formula, symmetry, system, method, remark, result
a-Si₃N₄ with 4.3 NH₂/nm² and 4.3 NH/nm², -, "reaction N-H* + AlMe2(OiPr) → N-AlMe2* + iPrOH (AlMe2(OiPr) = isopropoxodimethylaluminium), 1.16 nm² cell", r2SCAN+rVV10, one patch of a glass that a learned potential made; the slab has a lower form, partial charge of the reacting H atom at the transition state from Bader analysis 0.49 e; partial charge of the reacting Al atom at the transition state from Bader analysis 2.46 e
bilayer PtSe₂ stacked AbC AcB with one layer rotated in plane by 180°, -, "sites lettered from the bottom, anions in capitals, doped by two symmetric gates, carriers at 300 K, atoms held fixed, steps are vacuum above minus below, each extrapolated to the plane midway between the outermost atoms", r2SCAN+rVV10, this method missed its lab check, electrostatic potential step at p = 3×10¹³ cm⁻² 75.0 mV; electrostatic potential step at p = 1×10¹³ cm⁻² 78.7 mV; electrostatic potential step at p = 0.3×10¹³ cm⁻² 80.0 mV; electrostatic potential step Δφ in the undoped limit 80.6 mV; electrostatic potential step Δφ at a 2D electron density of 0.3×10¹³ cm⁻² 78.7 mV; electrostatic potential step Δφ at a 2D electron density of 1×10¹³ cm⁻² 74.4 mV
the reaction SiH3SiHSiH3* → SiH3SiH* + SiH3* on Mo/Si-terminated tetragonal MoSi2(110), -, -, r2SCAN+rVV10//rev-vdW-DF2, not checked against measurements; an adsorbate has partly split, reaction energy for separately adsorbed reactants and products 0.11 eV
low quartz (SiO₂), -, "defect pair of an interstitial H atom and As substituting for Si (Hᵢ–As_Si), net spin 1 μB at charge -1 and 0 μB at charge -2, in a metastable form at charge -1", DFT (r2SCAN), one charge is never the lowest (negative U); the pair isn't bound at some charges; this method missed its lab check, (−/2−) CTL above the VBM 5.43 eV; (−/2−) CTL below the CBM 1.17 eV
hafnon (HfSiO₄), -, "defect pair of an interstitial H atom and a vacancy on the O sublattice (Hᵢ–V_O), charge +1, Cs symmetry", RPBE at r2SCAN's lattice, the H fills the vacancy, hydrogen–silicon bond distance in the defect center 1.523 Å
Ta, P42/mnm, "Cu on Ta's site, the lowest of the inequivalent sites", RPBE on r2SCAN geometries, not checked against measurements, Cu defect formation energy (reference: elemental bulk Cu) 0.28 eV
antiparallel bilayer of MoS2 in AbA CbC stacking, -, "sites lettered from the bottom, anions in capitals", rev-vdW-DF2 with spin-orbit coupling, not checked against measurements, "VBM at Γ relative to the vacuum level above -5.743 eV; layer-resolved VBM weight (layer 1, numbered bottom to top) 50 %; layer-resolved VBM weight (layer 2, numbered bottom to top) 50 %; conduction-band minimum (CBM) located 0.53 of the way from Γ to K, measured from the upper-surface vacuum level -4.424 eV; fraction of the CBM probability density in layer 1 from the bottom 50 %; fraction of the CBM probability density in layer 2 from the bottom 50 %"
amorphous phase of In-Ga-Zn-O with 3:1:1 cation stoichiometry, -, O atom (of those within 4 Å) whose 1s level changes most at an O vacancy (charge +2), LAK ΔSCF on r2SCAN geometries, "not checked against measurements; a learned potential made the glass; without the cell's charged background, about 0.2 eV higher per unit of positive charge; some sites aren't minima in HSE06; some sites include a lasting rearrangement of the glass", "O 1s core-level shift (CLS) averaged over 16 sites and referenced to the mean O binding energy in the defect-free film 0.45 eV; O 1s BE shift vs. the defect-free film's O mean (lowest of 16 sites) -0.34 eV; highest of 16 site-resolved oxygen 1s binding-energy shifts, with the oxygen mean in the defect-free film taken as zero 1.04 eV; mean O 1s binding-energy shift of the 3 sites coordinated by 2 In and 1 Ga, referenced to the mean for O in the defect-free film 0.61 eV; O 1s core-level shift (CLS) averaged over the 3 sites with 3 In as bonded neighbours and referenced to the mean O binding energy in the defect-free film 0.18 eV"
adsorbate-free Ir(111), -, "C atom (bonded to 3 H and N; one of 8 alike) of intact adsorbed Zr(NMe2)4, coverage 0.98 per nm²", r2SCAN ΔSCF on r2SCAN+rVV10 geometries, "its lab check passed, but had no case like this", C 1s core-level binding energy relative to EF (calibrated against one experimental peak) 284.64 eV
C₂H₆/Al₃Sc(111) with mixed Al/Sc termination, -, -, rev-vdW-DF2, this method missed its lab check, "adsorption energy, with more negative values meaning stronger binding -0.30 eV; formation energy (reference species: CH₄(g), H₂(g)) 0.41 eV"
OH-terminated amorphous HfO₂ (6.7 OH nm⁻²), -, "surface Hf atom (bonded to 6 O, and to F of the adsorbate; 3.3 Å below the adsorbate-free surface's top heavy atom) beside intact adsorbed BF3, coverage 0.84 per nm²", PBEsol ΔSCF on r2SCAN+rVV10 geometries, "its lab check passed, but had no case like this; one small patch, and a learned potential made the glass; a bond of the surface opens; less sure for a transition metal in a compound", Hf 4f7/2 chemical shift referenced to the substrate's own Hf 4f7/2 line 0.39 eV
gaseous SbCl2(OMe), -, name: dichloro(methoxo)antimony, ωB97M-V without VV10//ωB97X-D3(BJ), not checked against measurements, orientationally averaged static electronic polarizability 12.5 Å3
reaction CH3C(CH2)CH2* → tmm* + H* on Al-terminated RuAl(100), -, tmm: trimethylenemethane, RPBE//rev-vdW-DF2, not checked against measurements, reaction energy for separately adsorbed reactants and products -0.03 eV
Si₀.₅Ge₀.₅(100)-(2×1):H surface (initially one H per dimer atom) with HF added at a coverage of 0.8 nm⁻², -, "recoil ejection of F from the surface, kick along the outward normal to the F atom, which has 1 F-Si bond to the surface and lies 0.76 Å below the highest atom, 1.22 nm² cell at 0 K, one trajectory after a recoil of 8.212 eV", r2SCAN molecular dynamics, -, height gained by the fluorine atom after 64.56 fs 3.52 Å; height gained by the fluorine atom after 81.06 fs 4.04 Å
ZrO2, Pca21, Pd on Zr's site, hybrid DFT (HSE06), -, full width at half maximum of the emission band at 300 K for electron capture at charge -1 0.69 eV
"capacitor stack at 0 V (film: wurtzite Al₀.₆₇Sc₀.₃₃N (0001), both electrodes: Ti-terminated TiB₂ (0001))", -, "8 cation planes thick, ordered alloy with zigzag chains of the rarer cation, AlB2-type TiB2 strained to fit the film, abrupt single-domain model", spin-polarized r2SCAN+rVV10 on geometries relaxed without spin, the same calculation in r2SCAN+rVV10 missed its lab check; the electrode is strained by up to 6.8%; sensitive to spin; includes any change in the interface's bonding, n-type SBH difference between polarization states (away from minus toward the electrode) -1.09 eV